First-principles data

Task: estimate the LAK on r²SCAN geometries result for an O atom (bonded to 3 In and 1 Ga; to 2 In and 1 Ga without the defect; 3.46 Å from the defect) at interstitial H (charge +1; as a hydroxyl; nearest metals Zn at 2.5 Å, In at 2.5 Å, Ga at 2.6 Å, Zn at 2.7 Å and Zn at 3.0 Å) in amorphous InGaZnO_x (In/Ga/Zn molar ratio 5/1/6) (remark: such values missed their lab check; a learned potential made the glass; includes a lasting rearrangement of the glass).
Answer: oxygen-17 quadrupolar coupling C_Q -3.53 MHz

Q: What does ωB97M-V/SMD//B3LYP-D4 give for the Si–N bond-breaking reaction between H3PO4 and Si(NH2)3-NHSi(OH)3 (silicon nitride in the cluster approximation) under aqueous conditions (3 additional explicit water molecules, 1 M etchant, associative mechanism) (remark: this method missed its lab check)?
A: The third-intermediate (adduct) electronic energy relative to the reactants at infinite separation is -146.6 kJ mol⁻¹, the electronic energy change from the isolated reactants to the fourth TS (cleavage of the silicon–nitrogen bond) is -111.4 kJ mol⁻¹ and the electronic energy of the post-reaction complex with respect to the separated reactants is -129.8 kJ mol⁻¹.

Task: estimate the HSE06 on r²SCAN geometries result for an O atom (bonded to 2 In, 1 Ga and 1 Zn; to 2 In and 1 Ga without the defect; 3.92 Å from the defect) at interstitial H (charge -1; as a hydroxyl; nearest metals Zn at 2.3 Å, Zn at 2.6 Å, Zn at 2.6 Å, In at 2.7 Å and Zn at 2.9 Å) in amorphous InGaZnO4 generated with a cooling rate of 3 K/ps (remark: such values missed their lab check; a learned potential made the glass; metals trap two of the electrons, and in HSE06 such forms are almost never as stable as charge +1; includes a lasting rearrangement of the glass).
Answer: oxygen-17 quadrupolar coupling C_Q 3.00 MHz

Task: estimate the harmonic transition-state theory on optB88-vdW//rev-vdW-DF2 result for the reaction Al(CH3)3* → Al(CH3)2* + CH3* on Al/Ni-terminated NiAl(110) precovered with 1.2 iPr-amd per nm² (1.64 nm² cell, iPr-amd: N,N'-diisopropylacetamidinate) (remark: the same calculation in rev-vdW-DF2 missed its lab check on clean surfaces' barriers; the saddle has no imaginary mode on a rigid slab; may be too fast, as any rise to the separated fragments isn't counted).
Answer: log10 of the rate constant of the forward reaction in s⁻¹ at 200 °C 9.9, log10 of the rate constant of the forward reaction in s⁻¹ at 300 °C 10.4, log10 of the rate constant of the forward reaction in s⁻¹ at 400 °C 10.8 and common logarithm of the reaction probability per surface collision from the gas phase at 300 °C, layer blocking not included -3.2

Task: estimate the harmonic transition-state theory on r²SCAN+rVV10//rev-vdW-DF2 result for Cl transfer from Al(Me-amd)Cl* to the Al/Rh-terminated RhAl(110) surface to give Al(Me-amd)* and Cl* (Me-amd: N,N'-dimethylacetamidinate) (remark: the same calculation in rev-vdW-DF2 missed its lab check on barriers).
Answer: log10 of the rate constant of the forward reaction in s⁻¹ at 200 °C 10.9, log10 of the rate constant of the forward reaction in s⁻¹ at 300 °C 11.5, log10 of the rate constant of the forward reaction in s⁻¹ at 400 °C 11.9 and log10 of the site-normalized backward rate constant in s⁻¹ at unit coverages, 300 °C 9.8

Q: What does r²SCAN ΔSCF on r²SCAN+rVV10 geometries give for a Ge atom (in Cl2Ge; bonded to 2 Cl, and to Ni of the surface) of reacted GeCl4 (split into Cl3Ge (on Ni and Si) and Cl (on Si)) on pristine NiSi(010) in the Pnma setting with b as the smallest lattice parameter (at a coverage of 0.89/nm²) (remark: its lab check passed, but had no case like this; the thin slab distorts; the surface is metastable, as it has a lower form; a 3p hole stands in for the 3d one; other products may be lower)?
A: The Fermi-referenced Ge 3d5/2 XPS binding energy calibrated to a single measured peak is 30.43 eV.

Task: estimate the r²SCAN+rVV10 result for a (111)-oriented SrTiO3/SrZrO3 perovskite superlattice (period of 3 + 1 cation planes, relaxed to zero stress, P-1, pseudocubic frame with a ≤ b ≤ c) (remark: not checked against measurements).
Answer: length of lattice vector a 3.936 angstrom, unit cell parameter b 3.943 angstrom, unit-cell dimension c 3.970 angstrom, V per formula unit 61.62 Å^3, ⟨B–X–B⟩ angle (B = octahedral cation, X = bridging anion) 167.8 deg and maximum deviation of the cell angles from 90° 0.3 deg

Task: estimate the HSE06-D3(BJ)//r²SCAN+rVV10 result for the reaction SiHCl3(g) → SiCl3* + H* (dissociative adsorption) at the two atoms of the upper terrace's last dimer (bare Si and bare Si) on otherwise H-covered Si(001)-2×1 with rebonded SB steps (4.73 nm² cell) (remark: not checked against measurements).
Answer: adsorption energy of the reactant before it reacts (negative values mean binding) -0.50 eV and reaction energy from separated reactants to product -2.60 eV

Task: estimate the optB88-vdW//r²SCAN+rVV10 result for bis(tert-butylimido)bis(dimethylamido)molybdenum adsorbed on pristine (100) surface of TiN (1.78 nm² supercell) (remark: not checked against measurements).
Answer: non-dissociative adsorption energy (negative if bound) -3.94 eV

Task: estimate the PBEsol result for the close-packed A-step edge (square microfacet) on the (111) face of ScAl3 (L12 structure, unreconstructed, one layer high, from the vicinal (112) surface with terraces 6.7 Å wide, lowest-energy edge termination in PBEsol at midway chemical potentials, whose least coordinated atom is Sc with 7 neighbours, with 0.33 more Sc atoms per period than the crystal and its terraces would have).
Answer: decrease in step formation energy per step period upon structural relaxation 6 meV, excess broken bonds over the flat terrace per repeat unit of the step edge (bond length ≤ 3.46 Å) 4, periodicity L along the step direction 5.76 angstrom and height difference between adjacent terraces 2.35 angstrom

Q: What does HSE06-D3(BJ)//r²SCAN+rVV10 give for the reaction Sc* + NH3(g) → Sc(NH3)* at a top Sc atom (originally bonded to 5 F) on fivefold site on the (100) surface of ScF3 (1.62 nm² surface cell) (remark: not checked against measurements)?
A: The reaction energy ΔE for taking up the ligand is -1.77 eV.

Q: What does r²SCAN give for nitrogen incorporated in place of oxygen in an amorphous oxide of In, Ga and Zn in the atomic ratio 1:1:4 (O site whose first shell was Zn (1.91, 1.95, 1.96 Å) and In (2.18 Å), electron chemical potential at the CBM, atomic chemical potentials set by ½N2 and ½O2) (remark: a learned potential made the glass; not checked against measurements, and a related check on crystals missed; one site in one model; in a larger cell the conduction band may take its electrons)?
A: The formation energy in charge state -1 is 4.57 eV.

Q: What does B2GP-PLYP-D3(BJ)//ωB97X-D3(BJ) give for Bi(SiH3)3 → Bi(SiH3)2 + SiH3 (gas phase) (remark: not checked against measurements)?
A: The bond dissociation energy (BDE) at 0 K is 2.31 eV.

Q: What does harmonic transition-state theory on rev-vdW-DF2 give for the reaction Ru(CH3C(O)CHC(CH2)O)(acac)2* → Ru(acac)2* + CH3C(O)CHC(CH2)O* on Ru(10-15) (acac: acetylacetonate) (remark: this method missed its lab check on barriers)?
A: The log10 of the rate constant of the forward reaction in s⁻¹ at 200 °C is 6.9, the log10 of the rate constant of the forward reaction in s⁻¹ at 300 °C is 8.2, the log10 of the rate constant of the forward reaction in s⁻¹ at 400 °C is 9.1 and the log10 of the site-normalized backward rate constant in s⁻¹ at unit coverages, 300 °C is -2.8.

Task: estimate the TASK on r²SCAN geometries result for SiGe (F-43m) with 6.25% of the Ge atoms replaced by Ga (1.5×10²¹ cm⁻³) (ordered alloy, neutral dopants in a periodic supercell, undoped r2SCAN lattice parameters, without SOC) (remark: not checked against measurements).
Answer: band velocity renormalization v/v_undoped at the Fermi surface (corrected for Brillouin-zone folding) 1, unfolded spectral weight at the Fermi wave vector k_F 86 %, site-projected band weight on Ga (Fermi surface) 8.0 % and band weight on replaced host atom (undoped, at FS) 3.8 %

Task: estimate the HSE06 on r²SCAN+rVV10 geometries result for a free-standing (011) film of 6 cation layers cut from monoclinic (P21/c) Hf0.5Zr0.5O2 (Hf and Zr in alternate planes, bare) (remark: this method missed its lab check; the k-mesh can miss a band edge).
Answer: IP (bulk VBM, average of both sides) 6.96 eV

Task: estimate the B2GP-PLYP-D3(BJ)//ωB97X-D3(BJ) result for the fragmentation of an isolated CF2ClCF2Cl molecule into CF2Cl⁻ and CF2Cl upon electron attachment (parent molecule: 1,2-dichlorotetrafluoroethane) (remark: not checked against measurements).
Answer: reaction threshold energy from thermochemistry at 0 K 1.71 eV

Q: What does HSE06+rVV10 on r²SCAN+rVV10 geometries give for one Mn adatom on a free-standing one-layer h-BN sheet with a single B vacancy whose 3 rim atoms are O in place of the host atoms (landing site, 71 atoms in the sheet supercell)?
A: The highest occupied eigenvalue aligned to the electrostatic vacuum potential on the atom's side is -3.71 eV and the E_LUMO − E_vac (atom side) is -1.50 eV.

Task: estimate the ωB97M-V/SMD//B3LYP-D4 result for the third transition state in the aqueous cleavage of the Si-C bond of Si(OH)3-CH2SiH3 (a cluster model of SiC or SiCO) by acid hydrolysis with H3O⁺ (3 further explicit waters, etchant at 1 mol/L, dissociative path; at this point: H transfer).
Answer: partial charge on the central Si from IAO population analysis 1.90 e and q_IAO(leaving C) -0.89 e

Q: What does r²SCAN+rVV10 with HSE06 band edges give for interstitial Fe in 3R-MoS2 [R3m] (remark: a lower state may be missing; a charge may not be stable; such peaks were too low in GaN)?
A: The photoluminescence peak energy for radiative recombination of a valence-band hole with the defect in charge state 0 is 0.64 eV.

Task: estimate the r²SCAN result for the intrinsic stacking fault on (111) in GaSb [F-43m] (in a short supercell) (remark: this method missed its lab check on alloys).
Answer: fault energy per unit area 47.8 mJ/m²

Task: estimate the PBEsol ΔSCF on r²SCAN+rVV10 geometries result for a Cl atom (bonded to Ge of the surface) of reacted BCl3 (split into BCl2 (on Ge) and Cl (on Ge)) on bare (100)-oriented germanium surface with asymmetric dimers in a primitive (2×2) pattern (at a coverage of 0.78/nm²) (remark: not checked against measurements; other products may be lower).
Answer: ΔE_B(Cl 2p3/2) relative to B-bonded Cl in BCl3 gas -3.80 eV

Q: What does r²SCAN+rVV10 give for TiO2(101) (anatase, initially bare) after HF adsorption to a surface coverage of 0.9 per square nanometer (1.16 nm² surface cell) (remark: from a provisional projection)?
A: The mean F-Ti ICOHP for added F bonded to 1 Ti is -5.78 eV and the ICOBI bond index of the F–Ti bonds, averaged over added F with Ti coordination number 1 is 0.84.

Q: What does HSE06 on r²SCAN+rVV10 geometries give for wurtzite GaN with Ca on 16.7% of the cation sites and Ge on 16.7% of the cation sites (stress-free, one quasi-random Ga32Ca8Ge8N48 cell, uniform polarization reversal through the layered hexagonal structure)?
A: The computed E_gap (at the transition state) is 1.91 eV.

Q: What does HSE06 on r²SCAN+rVV10 geometries give for Pca2_1 ZrO2:(Al,Ga) with 3.12% Al and 3.12% Ga on the cation sublattice and 1.56% charge-compensating V_O on the O sublattice (stress-free, single Zr30AlGaO63 special quasirandom structure, collective polarization reversal through the nonpolar tetragonal intermediate) (remark: not checked against measurements; the reversed state isn't stable)?
A: The E_b to reach the tetragonal phase is 10.1 meV per formula unit.

Q: What does ωB97M-V//PBE0-D3(BJ) give for the gas-phase reaction Zr(NMe2)3(NiPr2) → ZrH(NMe2)3 + iPrN=CMe2 (remark: not checked against measurements; the saddle lies below the separated products)?
A: The ΔH‡ (298 K), one step is 148.2 kJ mol⁻¹, the Gibbs free energy of activation at 298 K and 1 bar (one step) is 153 kJ mol⁻¹, the Gibbs free energy of activation at 500 K and 1 bar (one step) is 155 kJ mol⁻¹ and the Gibbs free energy of activation at 700 K and 1 bar (one step) is 156 kJ mol⁻¹.

Task: estimate the HSE06 result for a vacant Ge site near the interface between a pseudomorphic Si0.5Ge0.5 layer and its Si(001) substrate (in the Si0.5Ge0.5, 3.5 Å away from interface 1, site bonded to 2 germanium and 2 silicon atoms) (remark: one site in one model; shallow levels aren't counted; a nearby site is lower; a lower state of another sort isn't counted).
Answer: q(E_F = E_VBM), Si0.5Ge0.5 0.00 e and stable charge state for the Fermi level at the Si0.5Ge0.5 conduction band minimum -2 e

Q: What does r²SCAN+rVV10 give for a shorted capacitor of polar (Pca21) Hf0.5Zr0.5O2 (001) between Mo(110) electrodes (8 cation planes thick, ordered alloy, bcc Mo strained to fit the film, abrupt single-domain model, polarization counted from cubic fluorite, with 1/2 N added for each outermost cation at its top interface, at the bottom electrode) (remark: this method missed its lab check; includes any change in the interface's bonding)?
A: The change in the interfacial barrier E_C − E_F on ferroelectric switching (P away from minus toward the electrode) is 0.14 eV, the thick-film-scaled change in the interfacial barrier E_C − E_F on ferroelectric switching (P away from minus toward the electrode) is 0.14 eV and the effective screening length λ is 0.011 angstrom.

Task: estimate the transition-state theory on r²SCAN+rVV10 result for the reaction N-H* + N-Hf(NMe2)3* → (N)2Hf(NMe2)2* + HNMe2 (later ligand exchange; following N-H* + Hf(NMe2)4 → N-Hf(NMe2)3* + HNMe2; the grafted Hf is bonded to one NH and one NH2 of the surface) on β-Si3N4(0001) with 6.0 surface NH2 and 6.0 surface NH species per square nanometre (1.50 nm² surface cell) (remark: this method missed its lab check on barriers; the products lie above the transition state).
Answer: log10 k (k in s⁻¹) at 100 °C 5.4, log10 k (k in s⁻¹) at 200 °C 6.9, log10 k (k in s⁻¹) at 300 °C 7.9 and log10 k (k in s⁻¹) at 400 °C 8.6

Q: What does r²SCAN + Boltzmann transport with a constant relaxation time give for LiTl [Pm-3m] (r2SCAN structure) (remark: this method missed its lab check on Hall coefficients for a constant mean free path)?
A: The ordinary R_H (295 K, B → 0) is -0.018 ×10⁻¹⁰ m³/C.

Task: estimate the HSE06 on r²SCAN+rVV10 geometries result for HfO2 in the tetragonal P42/nmc phase (lattice-matched to the polar phase's (101) plane under +1% biaxial strain, in its own preferred orientation by energy) (remark: the same calculation in r2SCAN+rVV10 missed its lab check).
Answer: energy difference from the polar Pca2_1 film, E − E_film(Pca2_1) 75.3 meV per formula unit

Task: estimate the ωB97M-V//ωB97X-D3(BJ) result for the gas-phase dissociative electron attachment e⁻ + HNMe2 → NMe2⁻ + H (parent molecule: dimethylamine) (remark: not checked against measurements).
Answer: reaction threshold energy from thermochemistry at 0 K 3.46 eV